Computed values

## MgLaCu₂, thin film exposing the (10-10) face, about 8 Å thick, with Co for the outermost Cu
LDA results
DOS within ~0.2 eV of EF: 0.862 states/eV per atom
spin polarization P close to the Fermi level: -8.89 %
maximum local spin moment: 0.495 μB